DFT results

With ωB97X-D3(BJ), we obtain for gaseous VHEt3⁻ (triplet, anion of: triethylhydridovanadium) a center–ligand internuclear distance R(V–H) of 1.760 Å, a center–ligand internuclear distance R(V–C) of 2.104 Å, a smallest angle subtended at vanadium by two bonded carbon atoms of 108 deg, a largest C–V–C bond angle of 109 deg, a minimum C-V-H angle of 110 deg and a largest ∠C–V–H of 111 deg.